DD-PBE0 on HSE06 geometries gives the Vac$_\text{As}$–Si$_\text{As}$ pair in ZB gallium monoarsenide (charge +1, spin 1/2, about Cs symmetry, nucleus: Ga with 4 As at 2.45 to 2.48 Å, 4.03 Å from the atom with the most spin) (remark: this charge is never the stable one; the isotropic part lacks core polarization) a ⁶⁹Ga isotropic hyperfine coupling of 57.1 MHz and a ⁶⁹Ga anisotropic hyperfine parameter b (A∥ = a + 2b) of 4.09 MHz. hybrid DFT (HSE06) gives the W$_\text{Hf}$–Ga$_\text{Hf}$ pair in ordered Hf$_{0.5}$Zr$_{0.5}$O$_{2}$ in No. 7 (polar orthorhombic phase, Hf and Zr in alternate (001) planes, charge -1, spin 1, about C1 symmetry, nucleus: Ga with 5 O at 1.94 to 2.09 Å, part of the defect, 3.65 Å from the atom with the most spin) (remark: the isotropic part lacks core polarization) a ⁶⁹Ga isotropic hyperfine coupling of 32.6 MHz and a ⁶⁹Ga anisotropic hyperfine parameter b (A∥ = a + 2b) of 1.01 MHz. r2SCAN on HSE06 geometries predicts that Mn on Ga's site next to S on N's site in wurtzite GaN in P63mc (charge +1, spin 2, about Cs symmetry, nucleus: Ga with 4 N at 1.93 to 1.96 Å, 2.95 Å from the atom with the most spin) (remark: the isotropic part lacks core polarization; in a test radical the isotropic part was over 25% off the all-electron value) has a ⁶⁹Ga isotropic hyperfine coupling of 15.6 MHz and a ⁶⁹Ga anisotropic hyperfine parameter b (A∥ = a + 2b) of 0.97 MHz. r2SCAN on HSE06 geometries predicts that the F$_\text{i}$–Li$_\text{Zn}$ pair in indium gallium zinc oxide in No. 10 (Ga and Zn ordered in rows, charge +1, spin 3/2, about C1 symmetry, nucleus: Ga with 5 O at 1.85 to 2.07 Å, 4.31 Å from the atom with the most spin) (remark: the isotropic part lacks core polarization; in a test radical the isotropic part was over 25% off the all-electron value) has a ⁶⁹Ga isotropic hyperfine coupling of -33.2 MHz and a ⁶⁹Ga anisotropic hyperfine parameter b (A∥ = a + 2b) of -0.76 MHz. PBEsol on HSE06 geometries predicts that Fe on Ga's site in beta-Ga2O3 in C2/m (charge -1, spin 2, on the Ga site with 6 O at a mean 2.00 Å, about Cs symmetry, nucleus: Ga with 6 O at 1.95 to 2.10 Å, 3.11 Å from the atom with the most spin, mean of 2 alike) (remark: the isotropic part lacks core polarization) has a ⁶⁹Ga isotropic hyperfine coupling of 0.77 MHz and a ⁶⁹Ga anisotropic hyperfine parameter b (A∥ = a + 2b) of 0.62 MHz. r2SCAN on HSE06 geometries gives the Vac$_\text{P}$–Cd$_\text{Ga}$ pair in cubic gallium monophosphide (charge +1, spin 1/2, about Cs symmetry, nucleus: Ga with 3 P at 2.31 to 2.32 Å, 4.3 Å from the atom with the most spin) (remark: this charge is never the stable one; the isotropic part lacks core polarization; in a test radical the isotropic part was over 25% off the all-electron value) a ⁶⁹Ga isotropic hyperfine coupling of 33.5 MHz and a ⁶⁹Ga anisotropic hyperfine parameter b (A∥ = a + 2b) of 24.7 MHz. r2SCAN on HSE06 geometries predicts that the Ga$_\text{Al}$–B$_\text{Al}$ pair in wurtzite aluminium nitride (charge +1, spin 1/2, about C1 symmetry, nucleus: Ga with 4 N at 1.93 to 2.04 Å, part of the defect, 3.74 Å from the atom with the most spin) (remark: the isotropic part lacks core polarization; in a test radical the isotropic part was over 25% off the all-electron value) has a ⁶⁹Ga isotropic hyperfine coupling of -1.38 MHz and a ⁶⁹Ga anisotropic hyperfine parameter b (A∥ = a + 2b) of 0.34 MHz.